Simulation summary

(0 1 0)-oriented ordered Zr0.6Ti0.4N surface (Immm, No. 71), slab thickness = 6.7 Å by HSE12s → vacuum work function 2.16 eV
(1 1 0)-oriented ordered Mg0.5Zn2.5Hf2 surface (P4/mmm, No. 123), slab thickness = 6.9 Å by HSE06 hybrid DFT → vacuum work function 4.18 eV
(1 0 0)-oriented Zn6Au2Pd surface (C2/m, No. 12), slab thickness = 8.3 Å by HSE06 hybrid DFT (remark: doubtful) → vacuum work function 4.10 eV
(1 1 0)-oriented AlSc5Mg4 surface (P4/mmm, No. 123), slab thickness = 5.0 Å by HSE06 hybrid DFT → vacuum work function 3.63 eV
MgPt3 (Pm-3m), (311) surface, 10.6 Å film by HISS → vacuum work function 4.73 eV
VHfS2Se2 (C2/m, No. 12), sheet, 2-layer by rVV10 → vacuum work function 5.77 eV
(1 0 0)-oriented AlGa3Ba surface (I4mm, No. 107), slab thickness = 9.1 Å by DFT (PBEsol) → vacuum work function 3.59 eV
(1 1 0)-oriented ZnAgScY surface (F-43m, No. 216), slab thickness = 4.9 Å by DFT (PBEsol) → vacuum work function 3.43 eV
(1 0 1)-oriented Ni2PdPtFe2 surface (P4/mmm, No. 123), slab thickness = 7.7 Å by DFT (PBEsol) → vacuum work function 4.70 eV
AgIn4 (I4/m), (100) surface, 3.4 Å film by HISS → vacuum work function 4.10 eV
(0 1 0)-oriented Cu13Au2 surface (P-1, No. 2), slab thickness = 10.8 Å by HSE06 hybrid DFT → vacuum work function 4.41 eV
(1 1 0)-oriented Ga2Cu4LaCa2 surface (C2/m, No. 12), slab thickness = 7.8 Å by r2SCAN+SOC → vacuum work function 3.18 eV
(1 0 0)-oriented CoMo2B2 surface (Immm, No. 71), slab thickness = 6.3 Å by r2SCAN meta-GGA → vacuum work function 4.49 eV
Nb2WS4Se2 (Cm), sheet, 1 layer by HISS+SOC (remark: doubtful) → vacuum work function 6.30 eV
diindium selenide (In2Se) (Cmcm, No. 63), (0 0 1) surface, slab thickness = 12.0 Å by HSE06 hybrid DFT (remark: doubtful) → vacuum work function 4.09 eV
RhIr3, (111) film, roughly 9 Å in thickness, outermost Rh sites occupied by Fe by HSE06 hybrid DFT (remark: doubtful) → vacuum work function 5.39 eV